Calculations on In2AlAs2Sb in I-4m2 (at 6 GPa) with DFT (PBEsol) yield a lowest optical phonon at the zone centre (negative if imaginary) of 23.71 cm⁻¹, a mean lattice thermal conductivity at 300 K of 3.806 W/(m K), a lattice thermal conductivity across the c axis at 300 K of 4.580 W/(m K) and a mean lattice thermal conductivity at 300 K with a single isotope of each element of 3.810 W/(m K).
Calculations on MgZrIrAl in F-43m (with the lattice vectors of MgZrIrIn) with DFT (LDA) yield a lowest optical phonon at the zone centre (negative if imaginary) of 122.4 cm⁻¹.
Calculations on Cd4SnTe5 in Immm with DFT (LDA) yield a lowest optical phonon at the zone centre (negative if imaginary) of 40.35 cm⁻¹.
Calculations on CaAg2SiSTe3 in Cm with DFT (r2SCAN) yield a lowest optical phonon at the zone centre (negative if imaginary) of 13.87 cm⁻¹.
Calculations on Al4PAsSb2 in R3m (+1.2% shear strain between [1-100] and [11-20]) with PET-MAD-S 1.6 (machine-learned potential) yield a lowest optical phonon at the zone centre (negative if imaginary) of 46.12 cm⁻¹.
Calculations on YNiHgGe2 in I-4m2 (ε_biax = +2.25% in the (001) plane) with DFT (r2SCAN) yield a lowest optical phonon at the zone centre (negative if imaginary) of -31.68 cm⁻¹.
With DFT (PBEsol), we obtain for 4H-elemental silver a lowest optical phonon at the zone centre (negative if imaginary) of 52.91 cm⁻¹.
With r2SCAN+D3(BJ), we obtain for AsSCl in P3m1 a lowest optical phonon at the zone centre (negative if imaginary) of 86.61 cm⁻¹.
Calculations on Ti3TaO in Pm-3m with LDA+U yield a lowest optical phonon at the zone centre (negative if imaginary) of 189.3 cm⁻¹.
With DFT (PBEsol), we obtain for ZrAl3-type Pd3In in I4/mmm (ε_biax = -1% in the (100) plane) a lowest optical phonon at the zone centre (negative if imaginary) of 104.0 cm⁻¹.
Calculations on Ag2Ga2GeO6 in C2/m (at 9 GPa) with PET-OMat-S (machine-learned potential) yield a lowest optical phonon at the zone centre (negative if imaginary) of 54.87 cm⁻¹.
Calculations on CsO4I in F-43m with hybrid DFT (HSE06) yield a lowest optical phonon at the zone centre (negative if imaginary) of -85.47 cm⁻¹.
Calculations on Mg4AuGa in I422 (with the lattice vectors of Mg4CuGa) with DFT (PBEsol) yield a lowest optical phonon at the zone centre (negative if imaginary) of 91.48 cm⁻¹.
With DFT (r2SCAN), we obtain for HfMoSn2S8 in C2/m (ε_biax = -0.75% in the (010) plane) a lowest optical phonon at the zone centre (negative if imaginary) of -78.13 cm⁻¹.
Calculations on ordered Ti0.5Hf0.5O2 in I41/a (with the lattice vectors of TiGeO4) with PBEsol+SOC yield a lowest optical phonon at the zone centre (negative if imaginary) of 58.59 cm⁻¹.
With DFT (PBEsol), we obtain for InAuO2 in P63/mmc a lowest optical phonon at the zone centre (negative if imaginary) of 33.80 cm⁻¹.
With DFT (PBEsol), we obtain for Si2N2O in Cmc21 (+0.8% biaxial strain in the (100) plane) a lowest optical phonon at the zone centre (negative if imaginary) of 167.3 cm⁻¹, a mean lattice thermal conductivity at 300 K of 74.41 W/(m K) and a mean lattice thermal conductivity at 300 K with a single isotope of each element of 75.53 W/(m K).
With DFT (r2SCAN), we obtain for Fe2Co3Sn in P-3m1 (with the lattice vectors of Fe2Co3Ge) a lowest optical phonon at the zone centre (negative if imaginary) of 185.8 cm⁻¹.
With WC, we obtain for KNa2P in Pmmn (ε_biax = +0.75% in the (001) plane) a lowest optical phonon at the zone centre (negative if imaginary) of 47.46 cm⁻¹.
With hybrid DFT (HSE06), we obtain for SrLaAu2P2 in P-3m1 a lowest optical phonon at the zone centre (negative if imaginary) of 66.16 cm⁻¹.
Calculations on ordered NbGe0.75Sn0.25 in Pm with DFT (PBEsol) yield a lowest optical phonon at the zone centre (negative if imaginary) of -87.27 cm⁻¹.
Calculations on CoPb2 in I4/mcm with hybrid DFT (HSE06) yield a lowest optical phonon at the zone centre (negative if imaginary) of 62.77 cm⁻¹.
Calculations on Cs3ClBr2 in P-3m1 with DFT (r2SCAN) yield a lowest optical phonon at the zone centre (negative if imaginary) of 38.68 cm⁻¹.
With HISS, we obtain for GaAl3N3P in Cm a lowest optical phonon at the zone centre (negative if imaginary) of 154.3 cm⁻¹.